DFT results

r²SCAN run on BaSrF2I2, sheet (remark: doubtful: the cell and its end members may not have kept one structure) finished: energy of mixing from SrFI and BaFI as such sheets = 9.908 meV/atom